DFT results

When CoSi2 [Fm-3m] (fluorite-type structure, in tension along [100], other stresses relaxed) is calculated with DFT (r2SCAN) (remark: run without spin, though a magnetic state lies lower at the highest stress; past the first instability in r2SCAN), the distance between the Si-Si neighbours that the load stretches most (at 60% tensile strain) is 4.250 Å, the distance between the Si-Si neighbours that the load stretches most (at 62.5% tensile strain) is 4.317 Å and the distance between the Si-Si neighbours that the load stretches most (at 65% tensile strain) is 4.383 Å.

We ran r²SCAN+rVV10 on anatase TiO2 with 3 Ga for Ti and 1 interstitial Ga in 16 formula units (lowest arrangement found, stress-free, space group P1, the ideal anatase cell's axes a ≤ b) (remark: not checked against measurements; includes local shifts around the defects) and found that its mean polar displacement of Ti along a is 0.005 Å, its mean polar displacement of Ti along b is 0.010 Å and its mean polar displacement of Ti along c is 0.016 Å.

We ran HSE06 (relaxed in HSE06) on O vacancy in amorphous In–Ga–O with a cation ratio In:Ga of 2:1 (sample #6 (180 atoms), Fermi level at the CBM, relative to ½O2) (remark: a learned potential made the glass; not checked against measurements) and found that its formation energy at the most stable site (charge 0) is 2.32 eV.

We ran harmonic transition-state theory on r²SCAN+rVV10//rev-vdW-DF2 on the surface reaction SiI2N(CH3)2(a) → SiIN(CH3)2(a) + I(a) on the Si termination of hexagonal MoSi2(10-11) (remark: the same calculation in rev-vdW-DF2 missed its lab check on barriers; the surface itself rearranges) and found that its log10 of the backward rate constant in s⁻¹ (300 °C, per site at unit coverages) is 3.3.

We ran PBE0-D3(BJ)//ωB97X-D3(BJ) on the gas-phase oxidative addition CoCp(CO) + SiH2Cl2 → Co(SiH2Cl)CpCl(CO) (remark: the same calculation in ωB97M-V missed its lab check on activation energies) and found that its activation enthalpy at 298 K (from separated reactants, triplet path) is 34.6 kJ/mol.

When the gas-phase dissociative electron attachment e⁻ + GaMe2(O2CH) → GaMe2 + O2CH⁻ is calculated with ωB97M-V//ωB97X-D3(BJ) (remark: not checked against measurements), the thermochemical threshold energy at 0 K is 1.62 eV.

We ran r²SCAN+rVV10 with HSE06 band edges on Hf on the B site in h-boron nitride (remark: this method missed its lab check on levels) and found that its zero phonon line (hole capture at charge 0) is 3.86 eV, its relaxation energy (hole capture at charge 0) is 0.88 eV, its mean phonon energy (hole capture at charge 0) is 104 meV, its lower bound on the Huang Rhys factor (hole capture at charge 0) is 8.5, its classical barrier to nonradiative capture (hole capture at charge 0) is 2.51 eV and its emission width at 300 K (hole capture at charge 0) is 0.73 eV.

When the etch step (*O)3Si(OH) + HF(g) + HF(g) → (*O)2SiF(OH) + *OH + HF(g) (HF breaking the Si-O back bond, with a second HF as the proton's relay) on amorphous SiO2 with an OH coverage of 4.1 nm⁻² (Si site with initial Si–O bond lengths of 1.59, 1.61, 1.64 and 1.65 Å, cell area 1.45 nm²) is calculated with r²SCAN+rVV10 (remark: not checked against measurements; one patch of a glass that a learned potential made; one site of one small amorphous model; the surface is metastable, as it has a lower form), the co-adsorption energy of both molecules before reaction (negative if bound) is -1.33 eV, the reaction energy (from the separated reactants to the separated products) is -0.21 eV, the reaction energy (from the separated reactants to the separated products, at the best site found) is -1.44 eV and the reaction energy (from the separated reactants to the adsorbed products, before desorption) is -0.57 eV.

We ran hybrid DFT (HSE06) on N_O in a-InGaZnO4 (O site, original bond lengths 1.82 Å (Ga), 2.01 Å (Zn), 2.11 Å (In)) (remark: a learned potential made the glass; not checked against measurements, and a related check on crystals missed; one site in one model) and found that its reaction energy of filling the O vacancy (negative if favourable) (from ½N2, charge 0 when empty and -1 when filled, Fermi level at the conduction band minimum) is -0.03 eV and its reaction energy of filling the O vacancy (negative if favourable) (from ½N2, charge +2 when empty and -1 when filled, Fermi level at the conduction band minimum) is -0.49 eV.

We ran r²SCAN+rVV10//rev-vdW-DF2 on the decomposition of chemisorbed or physisorbed CH3C(C)N to surface-bound CH3CC and N on Al/Ni-terminated NiAl(110) (remark: not checked against measurements) and found that its reaction energy (each species adsorbed separately) is -0.06 eV.

We ran PBEsol on HSE06 geometries on C on the N site in w-aluminum nitride (charge +1, spin 1, about C1 symmetry, nucleus: C with 4 Al at 1.97 to 2.15 Å, part of the defect and with the most spin) and found that its isotropic ¹³C hyperfine coupling a is 23.3 MHz, its axial ¹³C hyperfine coupling b (A∥ = a + 2b) is -24.4 MHz and its net spin on the atom (in its Voronoi cell) is 1.065 electrons.

When a free-standing (111) film of 5 cation layers cut from monoclinic (P21/c) ZrO2 (with 1 × (3 O replaced by 2 N) on each face per 49 Å² cell) is calculated with one-shot HSE06 on r²SCAN+rVV10 orbitals and geometries (remark: not checked against measurements; the k-mesh can miss a band edge), the electron affinity (from the bulk band edge, mean of both faces) is 2.01 eV.